triclinic ordered In0.75Ga0.25Se0.75S0.25 [P1] by PBE0 → computed band gap 2.10 eV
tetragonal Li2CuTaTe4 [P-42m] by GW (G0W0@HSE06) → computed band gap 2.60 eV